Simulation summary

## Lu11Y12ZrO26(O2)11 (space group P1), (010) slab
r²SCAN results
E_surf: 1.2 J m⁻²